Simulation summary

Q: What does PET-OMAD-S (machine-learned potential) give for a neutral Sr vacancy in SrGe2 (R-3m) (24-atom cell, Ge-rich)?
A: The formation energy is 0.89 eV.

Task: estimate the PET-OMAD-S (machine-learned potential) result for a neutral N vacancy in rhombohedral Ga$_2$NAs (R3m) (28-atom supercell, elemental reference states).
Answer: formation energy 0.52 eV